[DD-r²SCAN] alpha-Ge, Zn_i defect, total magnetization (μB): 1 for q = +1, 0 for q = 0 (remark: such values missed their lab check): vertical emission energy if radiative (electron capture at charge +1) = 0.33 eV, vertical photoionization energy (electron release from charge 0) = 0.35 eV, vertical emission energy if radiative (hole capture at charge 0) = 0.35 eV, vertical photoionization energy (hole release from charge +1) = 0.37 eV
[transition-state theory on rev-vdW-DF2//r²SCAN+rVV10] amorphous MoO3 with 4.1 OH per nm² (a model of molybdenum's native oxide), carrying the product of Mo(CO)6 → Mo(CO)5* + CO, H2 adsorbed, 1.46 nm² cell (remark: not checked against measurements; one patch of a glass that a learned potential made; the precursor's own reaction is doubtful): log10 of the rate constant of molecular desorption in s⁻¹ (450 °C) = 13.1
[a collision-limit estimate on r²SCAN-D4//PBE0-D3(BJ)] gas-phase reaction Ni(triaz)2 → Ni(triaz) + triaz, triaz: 1,3-diisopropyltriazenido (remark: not checked against measurements; a ground state's spin is unsure; the program warned about an electronic state): log10 of an upper bound on the high-pressure rate constant in s⁻¹ (200 °C) = -15.2, log10 of an upper bound on the high-pressure rate constant in s⁻¹ (300 °C) = -8.7, log10 of an upper bound on the high-pressure rate constant in s⁻¹ (400 °C) = -4.1
[hybrid DFT (HSE06)] ZnGaInO4 [P2/m, monoclinic], Sb_Ga defect, Ga and Zn ordered in rows, charge +1, spin 1/2, about Cs symmetry, nucleus: Ga with 5 O at 1.85 to 2.24 Å, 3.43 Å from the atom with the most spin, mean of 2 alike (remark: this charge is never the stable one; the sign means little, as η is near 1): quadrupole coupling eQVzz/h of ⁶⁹Ga = -14.9 MHz, field-gradient asymmetry η = 0.93
[CCSD(T)//ωB97X-D3(BJ)] gas-phase dissociative electron attachment e⁻ + ZrCpMe2 → ZrCpMe + CH3⁻ (remark: not checked against measurements): thermochemical threshold energy at 0 K = 2.93 eV
[rev-vdW-DF2] AlH2Br adsorbed on Al-terminated Al3Ta(110) (remark: this method missed its lab check on binding energies): harmonic free energy of adsorption at 10 Pa (200 °C) = -0.83 eV, harmonic free energy of adsorption at 10 Pa (300 °C) = -0.57 eV, harmonic free energy of adsorption at 10 Pa (400 °C) = -0.30 eV
[r²SCAN + Boltzmann transport with a constant relaxation time] D88 Zr5Si3, crystal structure from r2SCAN (remark: this method missed its lab check on Hall coefficients for a constant mean free path; a component's sign depends on the scattering that is assumed): ordinary weak-field Hall coefficient at 295 K (negative if electron-like) (field along a) = 0.322 ×10⁻¹⁰ m³/C, ordinary weak-field Hall coefficient at 295 K (negative if electron-like) (field along c) = 11.0 ×10⁻¹⁰ m³/C, ordinary weak-field Hall coefficient at 295 K (negative if electron-like) (averaged over directions) = 3.88 ×10⁻¹⁰ m³/C
[r²SCAN+rVV10] Mo(110)-(2×1) with 0.5 ML of O in threefold hollow sites, surface Mo atom (bonded to H, O and 10 Mo; 1.1 Å below the adsorbate-free surface's top heavy atom) beside reacted HF (split into F (on Mo) and H (on Mo)), adsorbate coverage of 0.89 per nm² (remark: other products may be lower): bond length Mo-H = 1.86 Å, bond length Mo-O = 2.05 Å, shortest bond length Mo-Mo = 2.65 Å, longest bond length Mo-Mo = 3.20 Å